P6/mmm AlB2(0001) on P3121 BeF2(10-10) by r2SCAN+rVV10 → shortest nearest-neighbour distance across the interface 1.80 Å
Ba4OP2 in Cmce, no. 64 by an estimate of the branch point (r2SCAN+rVV10) → E_CNL − E_V 0.78 eV
K0.5Ag0.5NbO3/BiScO3 interface, coherently strained to (001)-oriented AgNbO3 by a dielectric-dependent hybrid + SOC (remark: this method failed a lab check: barrier for electrons) → conduction band offset E_c(BiScO3) − E_c(K0.5Ag0.5NbO3) 1.57 eV
tetragonal VNi3(001)/tetragonal BaWO4(112), fit 2 by r2SCAN+rVV10 → shortest nearest-neighbour distance across the interface 1.86 Å, interface dipole (ID) 1.46 eV
trigonal Ta2C(0001)/orthorhombic KCuO2(110) by r2SCAN+rVV10 → shortest nearest-neighbour distance across the interface 2.09 Å, interface dipole (ID) 2.37 eV
tetragonal AuI(001)/cubic BaSnO3(110), fit 3 by r2SCAN+rVV10 with HSE06 band edges → valence band offset E_v(AuI) − E_v(BaSnO3) 2.31 eV, conduction band offset E_c(AuI) − E_c(BaSnO3) 1.83 eV
cubic K2O(111)/cubic Si(111) by r2SCAN+rVV10 with HSE06 band edges → valence band offset E_v(K2O) − E_v(Si) -0.165 eV, conduction band offset E_c(K2O) − E_c(Si) 1.93 eV
F-43m GaP(110) on Fddd Sc2S3(001) by r2SCAN+rVV10 with HSE06 band edges → valence band offset E_v(GaP) − E_v(Sc2S3) 1.04 eV, conduction band offset E_c(GaP) − E_c(Sc2S3) 1.32 eV